First-principles data

Q: What does DFT-PBEsol give for Ru_Mg in α-trimagnesium dinitride (1 in 24)?
A: The substitution energy is 4.4 eV.

Q: What does hybrid DFT (HSE06) give for a (001) film of ScAlN2 (about 8 Å thick ({100} on the underlying cubic axes), with In for the outermost Sc)?
A: The theoretical smallest direct gap is 2.111 eV.

Q: What does v2-sregTM give for Hf3Se2Te4 in P3m1, #156 (remark: doubtful)?
A: The density of states within about 0.4 eV of the Fermi level is 0.182 states/eV per atom.

Task: estimate the DFT (r2SCAN) result for LaNiRuGe2 in I-4m2.
Answer: formation energy -0.7 eV per atom